Computed values

We ran MACE-MPA-0 (machine-learned potential) on Pt2Ru2GeSi3 [Pm] and found that its shear modulus (VRH average) is 69.56 GPa and its Young's modulus (Voigt–Reuss–Hill average) is 184.0 GPa.
We ran r2SCAN meta-GGA on SnSiO<sub>4</sub> [F-43m] and found that its volume is 22.1 Å³ per atom.